compound & space group & system & method & remark & ΔE$_{sub}$ [eV] \\
\hline
Cd$_{2}$Hg$_{3}$Se$_{3}$Te$_{2}$ & Cm & Cl on the Se site (site 3 of 3), 1 in 9 & SevenNet-0 (machine-learned potential) & - & -0.81 \\
CdZn$_{5}$S$_{4}$Te$_{2}$ & P3m1 & As on the S site (site 4 of 4), 1 in 16 & PET-OMAD-S (machine-learned potential) & - & 2.11 \\
Ta7Nb5 & Cmmm & Ti substituting for Nb (site 3 of 3), 1 in 10 & HSE06 & - & 0.25 \\
La$_{4}$Au$_{3}$Ag & Pm & Cd on the Ag site, 1 in 4 & HSE06 & - & 0.12 \\
Ga$_{3}$AlSe$_{4}$ & P3m1 & As on the Se site (site 5 of 8), 1 in 24 & LDA & doubtful: it includes the strain energy of another functional's geometry & 1.44 \\
rock-salt ScN & Fm-3m & Pb substituting for Sc, 1 in 16 & r2SCAN & - & 7.66 \\
Ag$_{3}$PS$_{4}$ & Pmn2$_{1}$ & Co on the Ag site (site 2 of 2), 1 in 12 & PBEsol & - & 0.56 \\
NbVCu$_{2}$Ge$_{4}$ & P4mm & Ta on the vanadium site, 1 in 4 & LDA & doubtful: it includes the strain energy of another functional's geometry & -0.14 \\
RuIr$_{3}$ & I4/mmm & Fe on the Ir site (site 2 of 2), 1 in 24 & rVV10 & doubtful: it includes the strain energy of another functional's geometry & -0.05 \\
Pt$_{7}$In & Fm$\bar{3}$m & Sn on the In site, 1 in 4 & PBEsol & doubtful & 0.00 \\
Zr$_{3}$Au$_{2}$Al & Fd$\bar{3}$m & Cu on the Au site, 1 in 8 & WC & doubtful: it includes the strain energy of another functional's geometry & 0.72 \\
Ca$_{4}$IrO$_{6}$ & R$\bar{3}$c & Zr on the Ca site (6-fold site), 1 in 16 & HSE06 & doubtful: it includes the strain energy of another functional's geometry & -3.35 \\
cubic ReO$_{3}$ & - & S on the O site, 1 in 24 & SOGGA & doubtful: it includes the strain energy of another functional's geometry & 3.59 \\
V9Te8 & P1 & Mo substituting for V (site 1 of 9), 1 in 18 & LDA & doubtful: it includes the strain energy of another functional's geometry & 0.43 \\
La$_{2}$Ir$_{4}$NiGe$_{3}$ & P$\bar{4}$m2 & In on the Ir site (site 1 of 3), 1 in 12 & PBEsol & - & 1.77 \\
NbWMo6 & P4/mmm & Mn substituting for W, 1 in 4 & r2SCAN & doubtful: it includes the strain energy of another functional's geometry & 0.75 \\